According to PBEsol, Rh3CrAs4 [Pm, No. 6] has a unit-cell parameter a of 5.530 angstrom, a b of 3.573 angstrom, a lattice parameter c of 6.070 angstrom, a ρ of 9.143 g/cm^3, an average nearest-neighbor distance of 2.422 angstrom and an average bond length from Cr to its 10 closest atoms of 2.641 angstrom.
According to r2SCAN, N-site C in Ca8PN4 [F-43m, No. 216] (6.25% C doping) (remark: doubtful: the average over energy may be far from the value at the Fermi level itself, and can even change the other way) has a DOS near EF (about ±0.4 eV) of 0.243 states/eV per atom.
At the PBEsol level, the NbWMo2(010) surface [Immm, No. 71] (9.0-Å-thick slab) shows a workfunction of 4.65 eV.
At the HISS level, the LaPtAlSi2(100) surface [I4mm, No. 107] (10.9-Å-thick slab) (remark: doubtful: it includes the strain energy of another functional's geometry) shows a γ_surf of 1.10 J/m2.
According to HISS+SOC, BaAgSbSe3 [P21/m] (remark: doubtful) has a hole effective mass (harmonic mean over directions) of 0.899 m₀.
At the rMS-RPBEl level, the InGa2Sb3(110) surface [Cmc21, No. 36] (13.0-Å-thick slab) shows an E_vac − E_CBM of 3.69 eV.
At the LDA level, MgNi5As2 [C2/m, No. 12] shows a DOS near EF (about ±0.4 eV) of 0.648 states/eV per atom.
According to GAM, Ta substituting for Pd in L12 Pd3Sn [Pm-3m] (1 in 24) (remark: doubtful) has an energy of substitution of 1.59 eV.
According to r2SCAN, HfTe4 [C2/c] has a DOS near EF (about ±0.4 eV) of 0.196 states/eV per atom.
At the HISS level, a (100)-oriented film of Ti2Nb3Ru5 (parent-cubic {211} orientation, thickness of about 13 Å, with replacement of the outermost ruthenium by cobalt) shows a computed band-gap energy of 0.00 eV.
At the PBEsol level, the ScZrInGa(110) surface [P4mm, No. 99] (6.5-Å-thick slab) shows a workfunction of 3.76 eV.
At the vdW-DF2 level, a neutral Ca interstitial in Ca2IrO4 [Cmmm, No. 65] (28 atoms/cell) shows a DOS near EF (about ±0.4 eV) of 0.400 states/eV per atom.
At the rVV10 level, the neutral vanadium vacancy (next to 1 S and 5 Se) in WVS2Se2 [P1, No. 1] (24 atoms/cell) shows a DOS near EF (about ±0.4 eV) of 0.438 states/eV per atom.
At the r2SCAN+D3(BJ)-ATM level, a neutral La-on-Ca antisite in CaLa3Se4 [Pm-3m] (32-atom cell) shows a DOS near EF (about ±0.4 eV) of 0.529 states/eV per atom.
At the HSE06 level, the Sr2CdO3(10-10) surface [P-3m1, No. 164] (15.4-Å-thick slab) (remark: doubtful: the cells may differ in a second way, such as a distortion that only some of them made, so their differences needn't come from the stated change) shows a computed minimum direct energy gap of 2.515 eV.
According to HISS, the MgMnF4(001) surface [C2/c, No. 15] (5.5-Å-thick slab) has a maximum local spin moment of 4.451 μB.